Calculated properties

transition-state theory on r2SCAN+rVV10 gives one Se atom on free-standing monolayer 1H-MoS2 lacking two S atoms, one from each face and as near each other as possible (remark: not checked against measurements; bonds of the sheet break open; only between two bound sites, not for getting free; assumes that the spin changes freely; rough, by a factor of ten or more; no tunnelling) a decadic logarithm of the rate coefficient in s⁻¹ for surmounting the through-sheet barrier from the landing site at 25 °C of -48.4, a log10 of the attempt frequency in s⁻¹ for penetrating the sheet from the landing site, 25 °C of 12.4, a decadic logarithm of the rate coefficient in s⁻¹ for surmounting the through-sheet barrier from the landing site at 400 °C of -14.5 and a log10 of the attempt frequency in s⁻¹ for penetrating the sheet from the landing site, 400 °C of 12.4.
PBEsol ΔSCF on r2SCAN+rVV10 geometries predicts that a C atom (bonded to 2 H, and to O and Hf of the surface) of intact adsorbed CH2 on hydroxylated m-HfO2(-111) with terminal and bridging OH coverages of 2.3 and 2.3 nm⁻² (at a coverage of 0.76/nm²) (remark: its lab check passed, but had no case like this; at best metastable, as a reacted form is lower; a bond of the surface opens) has a BE(C 1s) relative to E_vac of the surface prior to adsorption (single-line experimental calibration) of 289.35 eV.
harmonic transition-state theory on optB88-vdW//rev-vdW-DF2 predicts that the reaction CO2* → CO* + O* on Ir(211) precovered with 9.1 O per nm² (1.09 nm² cell) (remark: the same calculation in rev-vdW-DF2 missed its lab check on clean surfaces' barriers; the layer rearranges into a higher form than its reference, and a lower one may exist; the layer has a lower arrangement that the search missed; the search may have missed a lower arrangement of the layer) has a log10(k_rev/s⁻¹) at 300 °C, per site at unit coverages of 4.8.
RPBE gives Cl diffusion along the Σ11 symmetric tilt grain boundary of fcc Ag with boundary plane (113) and tilt axis [1-10] (remark: the same calculation in r2SCAN missed its lab check) a ΔE_seg (reference: most stable solute site in bulk Ag, negative = segregation favored) of -0.19 eV.